Calculated properties

formula	space group	theory	remark	result
anduoite (RuAs2)	-	r2SCAN+SOC	The undoped crystal's own electrons and holes change the coefficient by 10 μV/K or more up to 10¹⁸ per cm³ at 600 K and up to 10²⁰ at 900 K, and the second set's often at heavier doping and lower temperature too. Those values hang on the gap, and on giving electrons and holes the same relaxation time. r2SCAN usually makes a gap too narrow. HSE06 gives these bands a gap of 0.97 eV	undoped conductivity over relaxation time (300 K) 5e-05 ×10¹⁸ per Ω m s; undoped conductivity over relaxation time (600 K) 0.045 ×10¹⁸ per Ω m s; undoped conductivity over relaxation time (900 K) 0.59 ×10¹⁸ per Ω m s
ordered In0.5Al0.5N	Pmc2_1, orthorhombic	r2SCAN meta-GGA	-	static dielectric constant 10.1
Gd2IrO6	P2_12_12_1, orthorhombic	r2SCAN meta-GGA	-	nearest neighbours (Ir–O) 1.88 Å; nearest neighbours (Gd–O) 2.28 Å
CaNi2O3(O2)	Pmmn, orthorhombic	r2SCAN+U	-	volume 12.8 Å³ per atom